{"compound": "Sr4SbCl5", "space_group": "Immm", "method": "r²SCAN+rVV10", "formation energy from the elements [eV atom⁻¹]": -2.46}
{"compound": "NiCuZn", "space_group": "P3112", "method": "DFT (r2SCAN)", "formation energy from the elements [eV atom⁻¹]": -0.11}